DFT results

At the harmonic transition-state theory on r²SCAN+rVV10//rev-vdW-DF2 level, the reaction Mo(PhEt)2* → Mo(cyclo[C(CHCH3)CHCHCHCHCH])(PhEt)* + H* on Mo(110) precovered with 4.6 CN per nm² (1.75 nm² cell, PhEt: ethylbenzene) (remark: the same calculation in rev-vdW-DF2 missed its lab check on clean surfaces' barriers; any barrier to entering the layer is left out) shows a log10 of the reaction probability per collision from the gas (300 °C, if the layer doesn't block it) of 0.0.

According to harmonic transition-state theory on optB88-vdW//rev-vdW-DF2, the reaction O2* → 2 O* on Rh(111) precovered with 1.9 (EtCp) per nm² (1.57 nm² cell) (remark: the same calculation in rev-vdW-DF2 missed its lab check on clean surfaces' barriers; any barrier to entering the layer is left out) has a log10 of the reaction probability per collision from the gas (300 °C, if the layer doesn't block it) of 0.0.

According to harmonic transition-state theory on r²SCAN+rVV10//rev-vdW-DF2, the surface reaction NH3_ads → NH2_ads + H_ads on Ru(10-15) with 5.9 × 10¹⁴ cm⁻² of preadsorbed C2H5 (1.35 nm² cell) (remark: the same calculation in rev-vdW-DF2 missed its lab check on clean surfaces' barriers; the layer has a lower arrangement that the search missed; the layer rearranges into a higher form than its reference, and a lower one may exist; the search may have missed a lower arrangement of the layer; any barrier to entering the layer is left out) has a log10 of the reaction probability per collision from the gas (300 °C, if the layer doesn't block it) of -2.2.